Simulation summary

Within r²SCAN+U, Sr2Pb2CePrCu3O10 in Cm (remark: without scattering by spins) is found to have a directionally averaged isotopically pure lattice thermal conductivity κ_lat at 300 K from the Boltzmann transport equation with r²SCAN+U of 2.02 W m⁻¹ K⁻¹.
Within r²SCAN+U, Tl3Ni4InO14 in #166 (temperature: 300) is found to have a directionally averaged isotopically pure lattice thermal conductivity κ_lat at 300 K from the Boltzmann transport equation with r²SCAN+U of 4.69 W m⁻¹ K⁻¹, a Γ_4ph/Γ_total of heat-carrying phonons at 300 K (r2SCAN+U, BTE) of 18.5 % and a MFP above which phonons contribute half of κ_L at 300 K from the Boltzmann transport equation with r²SCAN+U of 31.0 nm.
CuBe3AlO5 in R3m (temperature: 300) was studied in r²SCAN+U, where its directionally averaged isotopically pure lattice thermal conductivity κ_lat at 300 K from the Boltzmann transport equation with r²SCAN+U equals 89.47 W m⁻¹ K⁻¹, its Γ_4ph/Γ_total of heat-carrying phonons at 300 K (r2SCAN+U, BTE) equals 5.0 % and its MFP above which phonons contribute half of κ_L at 300 K from the Boltzmann transport equation with r²SCAN+U equals 52.4 nm.
gaudefroyite (Ca4Mn3O3(BO3)3(CO3)) was studied in r²SCAN+U (remark: without scattering by spins), where its directionally averaged isotopically pure lattice thermal conductivity κ_lat at 300 K from the Boltzmann transport equation with r²SCAN+U equals 2.68 W m⁻¹ K⁻¹.